Sn$_{2}$Nb$_{2}$O$_{7}$ (C2/m) by r²SCAN+rVV10 => work of adhesion to Ag(001) (r2SCAN+rVV10) 0.50 J/m², Ag(001) interface energy σ$_{int}$ from r2SCAN+rVV10 1.14 J/m², ratio of work of adhesion to work of cohesion for the interface with Ag(001) (DFT, r2SCAN+rVV10) 0.19
WTe$_{3}$O$_{12}$ (R$\bar{3}$), partner: Ag(001) by r²SCAN+rVV10 => work of adhesion to Ag(001) (r2SCAN+rVV10) 1.78 J/m², ratio of work of adhesion to work of cohesion for the interface with Ag(001) (DFT, r2SCAN+rVV10) 0.70, Ag(001) interface energy σ$_{int}$ from r2SCAN+rVV10 0.79 J/m²